Simulation summary

crystal; space group; case; functional; remark; p-projected spin magnetization within the atom's PAW sphere [electrons]
c-BN; -; Zn atom occupying a B lattice site, charge +1, spin 1, about C3v symmetry, nucleus: N with 3 B at 1.52 to 1.54 Å and 1 Zn at 1.83 Å, with the most spin, mean of 3 alike; HSE06; -; 0.232
β-Ga2O3; C2/m; Os on Ga's site, charge +1, spin 1, on the Ga site with 6 O at a mean 2.00 Å, about Cs symmetry, nucleus: O with 2 Ga at 1.86 to 1.97 Å and 1 Os at 1.99 Å, 1.99 Å from the atom with the most spin, mean of 2 alike; HSE06; -; 0.053
monoclinic ZrO2; P21/c; F on O's site next to Ge on Zr's site, charge 0, spin 1/2, on the O site with 3 Zr at a mean 2.09 Å, about C1 symmetry, nucleus: O with 1 Ge at 1.89 Å and 3 Zr at 2.18 to 2.32 Å, 1.89 Å from the atom with the most spin; HSE06; this charge is never the stable one; 0.034
HfO2; Pca21; Ti on Hf's site next to a vacancy of O, charge +1, spin 1/2, on the O site with 4 Hf at a mean 2.18 Å, about C1 symmetry, nucleus: O with 1 Ti at 1.91 Å and 2 Hf at 2.12 to 2.13 Å, 1.91 Å from the atom with the most spin; HSE06; the electron may be partly the host's own; -0.009